ilmenite-type CaSnO3, temperature: 300 by DFT-HSE06 => maximum directional lattice thermal conductivity κ_lat at room temperature (BTE with HSE06 force constants) 12.78 W/(m K), κL,avg (300 K, isotopically pure, BTE, HSE06) 11.60 W/(m K), fractional four-phonon scattering rate Γ4/Γ_tot of heat-carrying phonons at room temperature from the HSE06 Boltzmann transport equation (BTE) 3.7 %, cutoff MFP giving half of the total lattice thermal conductivity at room temperature by the BTE with the HSE06 hybrid functional 63.6 nm, κ_lat (a axis, 300 K, HSE06 BTE) 12.78 W/(m K), lattice thermal conductivity along the b axis at room temperature from the Boltzmann transport equation with HSE06 12.78 W/(m K); vs experiment: CaSnO3 (Pnma): thermal conductivity 0.0327 W/(cm K), or 3.27 W/(m K) (ceramic, 318.7 K, sample density 5.08 g/cm3, water absorption 0.57%, longitudinal heat flow)
CsSnBi (Cmc21) by DFT-r2SCAN => κL along a at room temperature (BTE, r2SCAN) 1.19 W/(m K), r2SCAN lattice thermal conductivity κL in the b direction at room temperature from the phonon Boltzmann equation 0.51 W/(m K), lattice thermal conductivity κL in the c direction at room temperature from the phonon BTE with the r2SCAN functional 1.16 W/(m K), phonon MFP at 50% of cumulative κL at room temperature from the Boltzmann transport equation with r2SCAN 10.6 nm, isotopically pure average lattice thermal conductivity at room temperature (r2SCAN, BTE) 0.97 W/(m K), four-phonon scattering fraction for heat-carrying modes at room temperature from the Boltzmann transport equation with r2SCAN 21.1 %
Na3MgN (P4/nmm) by DFT-r2SCAN => magnetization M 0.0 Bohr magnetons per atom
MnCu3 (P4/mmm), (102) surface by DFT-r2SCAN => work function 4.7 eV
CdMn7O12 (Im-3) by r2SCAN+U => average volume per atom 10 Å^3/atom
Ag2ZnO2 (P21/c) by DFT-r2SCAN => bulk modulus K 76 GPa
RhIr3S6 (R3), temperature: 300 by DFT-HSE06 => maximum directional lattice thermal conductivity κ_lat at room temperature (BTE with HSE06 force constants) 35.72 W/(m K), κL,avg (300 K, isotopically pure, BTE, HSE06) 34.85 W/(m K), fractional four-phonon scattering rate Γ4/Γ_tot of heat-carrying phonons at room temperature from the HSE06 Boltzmann transport equation (BTE) 2.1 %, cutoff MFP giving half of the total lattice thermal conductivity at room temperature by the BTE with the HSE06 hybrid functional 185.6 nm, κ_lat (a axis, 300 K, HSE06 BTE) 33.46 W/(m K), lattice thermal conductivity along the b axis at room temperature from the Boltzmann transport equation with HSE06 33.46 W/(m K)
2H-CuAlO2 (P63/mmc) by DFT-r2SCAN => mean linear thermal expansion coefficient at room temperature within the full quasi-harmonic approximation (r2SCAN) 6.6 ppm/K, fraction of the positive contribution to thermal expansion canceled by modes with negative Grüneisen parameters at room temperature (r2SCAN) 0.00 %, r2SCAN lattice thermal conductivity to linear CTE ratio κL/α at room temperature 9.93 MW/m; vs experiment: CuAlO2 (delafossite, R-3m): linear thermal expansion coefficient 11.2 10⁻⁶/K (along a, 298 to 1273 K)